Simulation summary

Q: What does hybrid DFT (HSE06) give for Ce5P4S (Immm)?
A: The net moment is 0.5 μB per atom.

Q: What does DFT (PBEsol) give for Ir$_{6}$Ru$_{2}$Cr (C2/m) ((001)-plane biaxial strain: +0.8%)?
A: The density of states within about 0.2 eV of the Fermi level is 0.911 states/eV per atom, the energy relative to the unstrained cell is 4.011 meV/atom and the mean in-plane stress, positive in tension is 5.703 GPa.

Task: estimate the DFT (PBEsol) result for YMn3Al3GaO12 (R-3) (spins up-up-down).
Answer: net moment 0.2 μB per atom

Task: estimate the sX-LDA result for Pb$_{2}$Li$_{2}$Se$_{3}$ (C2/m) (at the lattice parameters of Li$_{2}$Sn$_{2}$Se$_{3}$).
Answer: calculated smallest direct gap 0.968 eV